Computed values

1. CrGeRuO₆ in P4₂nm: r2SCAN+U magnitude of the Ge quadrupole coupling constant 12.5 MHz, highest Ge NQR frequency 2.03 MHz, ruthenium electric field gradient (Vzz) 2.97 ×10²¹ V/m², (Vxx − Vyy)/Vzz at the Ru site 0.87, magnitude of the Ru quadrupole coupling constant 33.0 MHz, highest Ru NQR frequency 8.92 MHz
2. Co₈VY₃ in R3m: r²SCAN ρλ product along the least favorable axis 22.3 ×10⁻¹⁶ Ω m², spin polarization of the current 44 %
3. Pb₂YbP₂ in R3̄m: r2SCAN+rVV10 E_f -0.66 eV per atom
4. Zn₆Cu₃Pd in P2₁/m: r²SCAN average Pd Bader charge -0.58 e, average Cu Bader charge -0.18 e, average Zn Bader charge 0.19 e
5. half-Heusler MgPdSb in F-43m: r²SCAN electronic DOS at the Fermi energy 0.40 per eV per atom
6. ScCoSr₂O₅ in P2₁: r2SCAN+U maximum sphere-projected spin moment 2.72 μ_B, relative energy of the lowest-lying non-altermagnetic spin structure (lowest altermagnet taken as zero) -94 meV per magnetic atom
7. VRh₃S₄ in P4̄3m: r²SCAN n(Rh 4d) per atom summed over filled states 8.1, normalized first moment of the occupied Rh 4d projected density of states about EF -2.83 eV, n(V 3d) per atom summed over filled states 4.1, normalized first moment of the occupied V 3d projected density of states about EF -2.76 eV, n(S 3p) per atom summed over filled states 4.3, normalized first moment of the occupied S 3p projected density of states about EF -5.06 eV
8. C₁₄H₁₀N₈S₂ in P1̄: r2SCAN+rVV10 electron effective mass me* at 7° to [111̄] 6.8 m_0, electron effective mass me* at 24° to [011] 12 m_0
9. RhMn₃V₄ in P4/mmm: r²SCAN abs. cross section per particle volume (small sphere in water, 400–700 nm) 13 μm²/μm³, abs. cross section per particle volume (small sphere in water, 700–1350 nm) 5.0 μm²/μm³
10. Fe₃Mo in P4/mmm: r²SCAN volume per atom 12.6 Å3/atom
11. GaMnCo₂ in P4/mmm: r²SCAN ε2^inter(3 eV) 21, ε2^inter(5 eV) 8.7
12. CoAg₃Na₃Cl₈ in R3̄m: r2SCAN+U ab-plane hole mass 6.4 m_0, hole effective mass along the c axis 2.2 m_0
13. Sr₄NaB₃N₆ in Im3̄m: r²SCAN dE_g/dP 36.9 meV/GPa, calculated derivative of the band gap with respect to ln V -2.91 eV, calculated direct-gap volume deformation potential aV -4.64 eV, bulk modulus of elasticity 79.1 GPa
14. In₄ScCa₃ in P4/mmm: r²SCAN width of the energy range where the principal components of Re ε differ in sign 0.00 eV, mean imaginary part of the interband dielectric function from 800 to 2500 nm 30
15. ZrPuK₂S₄ in P2/m: r²SCAN electronic DOS at the Fermi energy 0.40 per eV per atom
16. Al₂MgSi₆O₁₆ in P1: r²SCAN electron DOS mass mde 0.55 m_0, NC (300 K) 1e+19 per cm³, CB1–CB2 separation 2.05 eV, effective mass of holes 22 m_0, hole density-of-states effective mass 16 m_0, effective DOS Nv (T = 300 K) 1.7e+21 per cm³
17. AgRhSr₂ in P2₁/m: r²SCAN ε2^inter(0.5 eV) 35, ε2^inter(0.75 eV) 29, ε2^inter(1 eV) 31, ε2^inter(1.25 eV) 21, ε2^inter(1.5 eV) 20, ε2^inter(2 eV) 14
18. Sc₂Y₅La₅ in C2/m: r²SCAN total magnetic moment per atom 0.00 μB per atom
19. RhNi₃Li₂O₈ in C2/m: r2SCAN+U shifted to the HSE06 gap refractive index extrapolated to infinite wavelength 3.07, electronic dielectric constant 9.40, refractive index at 589 nm 2.80, birefringence in the long-wavelength limit 0.749, birefringence (λ = 589 nm) 1.993, photon energy at which the direct absorption coefficient reaches 1 μm⁻¹ 1.20 eV
20. K₂NaAg₃C₆N₆ in P3̄1m: r²SCAN (Vxx − Vyy)/Vzz at the Ag site 0.03, carbon electric field gradient (Vzz) -6.35 ×10²¹ V/m², (Vxx − Vyy)/Vzz at the C site 0.00, nitrogen electric field gradient (Vzz) -8.13 ×10²¹ V/m², (Vxx − Vyy)/Vzz at the N site 0.01, magnitude of the N quadrupole coupling constant 4.02 MHz
21. SnSc₄GeN in Cmcm: r²SCAN ρλ product along the least favorable axis 32.4 ×10⁻¹⁶ Ω m², spin polarization of the current 16 %
22. RbNpMoO6 in C2/m: r²SCAN site-resolved magnetic moment (Mo) 0.18 μ_B
23. AlGaAg₃ in Cmcm: r²SCAN E_f 0.03 eV per atom
24. Sr₃Br₅Cl in P2/m: r2SCAN+rVV10 hole effective mass along [100] 1.1 m_0, hole effective mass along [010] 2.9 m_0
25. In₄Co in Im3̄m: r²SCAN site-resolved magnetic moment (Co) 1.29 μ_B
26. C14H11KO4 in C2/c: r2SCAN+rVV10 shifted to the HSE06 gap refractive index extrapolated to infinite wavelength 1.76, electronic dielectric constant 3.09, refractive index at 589 nm 1.80, birefringence in the long-wavelength limit 0.342, birefringence (λ = 589 nm) 0.385, Abbe number (νd) 23
27. LiMg4Os2H13 in P63/mmc: r²SCAN ab-plane hole mass 7.9 m_0, hole effective mass along the c axis 10 m_0
28. AuY₄Te in Pnma: r²SCAN shortest Y–Au distance 2.93 Å, shortest Y–Te distance 3.17 Å
29. Nb₂Hf in I4/mmm: r²SCAN shear modulus 27.1 GPa, Young's modulus E 76.4 GPa, Poisson's ratio σ 0.41, ρ 10.4 g cm⁻³, bulk modulus of elasticity 140 GPa, universal elastic anisotropy index 5.4
30. TcNa₅O₆ in C2/m: HSE calculated band gap 2.75 eV
31. PaPdKTe₃ in Cmcm: r2SCAN+rVV10 E_f -1.04 eV per atom
32. Hf2TiB2 in Immm: r²SCAN ⟨V_Bader⟩(Hf) 14.8 Å³, ⟨V_Bader⟩(Ti) 12.1 Å³, ⟨V_Bader⟩(B) 13.7 Å³